First-principles data

According to r²SCAN+rVV10, a surface W atom (bonded to O and 10 W, and to In of the adsorbate; 1.2 Å below the adsorbate-free surface's top heavy atom; one of 2 alike) beside the adsorbed product of the step InMe3 → InMe2* + Me* on (110) surface of tungsten with a 2×1 superstructure of oxygen in threefold hollows at half-monolayer coverage (adsorbed at a surface density of 0.88 × 10¹⁴ per cm²) (remark: the product may have lower forms) has a r(W-O) of 2.08 Å, a min. W-W bond distance of 2.64 Å, a longest W–W bond length of 3.22 Å and a W(surface)-In(adsorbate) bond distance of 3.15 Å.